Computed values

r²SCAN+SOC run on TiPt intermetallic (#123), (110) surface, 9.8 Å film finished: computed band gap = 0.0 eV
r2SCAN run on CuAu-ordered GaAs0.5Sb0.5 (#115) finished: computed widest gap near the Fermi level = 0.236 eV, computed gap between filled and empty levels = 0.236 eV [observed: GaAs0.5Sb0.5 (alloy, F-43m): band gap = 0.81 eV]